gaseous Al(EtCp)Me2, name: (ethylcyclopentadienyl)dimethylaluminium by B2GP-PLYP-D3(BJ)//ωB97X-D3(BJ) (remark: not checked against measurements) => ionisation energy (vertical) 7.91 eV, adiabatic IE 7.62 eV